* InGaPAs in R3m: rSCAN (remark: doubtful: it includes the strain energy of another functional's geometry) formation energy -0.36 eV/atom
* Ti2N2O in Cmc21, no. 36, (010)-plane biaxial strain: -1.5%: DFT (PBEsol) calculated minimum direct energy gap 2.182 eV
* LiAu (lithium auride) in I41/amd, no. 141: DFT (PBEsol) density of states within about 0.2 eV of the Fermi energy 0.314 states/eV per atom, average electron speed at the Fermi level 7.921 10⁵ m/s, ΔE relative to the CsCl-type structure 46.40 meV per atom
* Mg2CdO3 in Immm, no. 71, (001)-plane biaxial strain: +1.5%: optB88-vdW calculated electronic band gap 1.61 eV
* Al4P2BiSb in Pmm2, +2.4% uniaxial strain along [010]: MACE-MPA-0 (machine-learned potential) lowest optical phonon frequency at Γ (imaginary shown as negative) 56.82 1/cm
* K2WCl6 in Fm-3m: r2SCAN meta-GGA mean atomic volume 25.9 Å³/atom
* Cr3TaCN3 in P3m1, no. 156, +1.6% strain along the [0001] axis, no transverse cell relaxation: PET-MAD-S 1.6 (machine-learned potential) lowest optical phonon frequency at Γ (imaginary shown as negative) 133.9 1/cm
* BaSrCuO3 in C2/m, no. 12, 56% unlike-species pairs, C2/m ordering: SevenNet-l3i5 (machine-learned potential) formation energy -2.01 eV/atom